Computed values

rhombohedral VZn3Ga3 (R-3m, No. 166), substitutional Li impurity at the Zn site, 1 in every 12 substituted by DFT-r2SCAN => density of states within about 0.4 eV of the Fermi energy 0.256 states/eV per atom
tetragonal Ga4Fe4N (I4/mmm, No. 139) by OFR2 => magnetization M 0.3 Bohr magnetons per atom
hexagonal Ti4InSiC2(11-20) slab (P-6m2, No. 187), 4.6 Å thick by DFT-r2SCAN => work function Φ 3.6 eV
hexagonal Hf4SiN3 (P63/mmc, No. 194) by r2SCAN+SOC => density of states within about 0.4 eV of the Fermi energy 0.357 states/eV per atom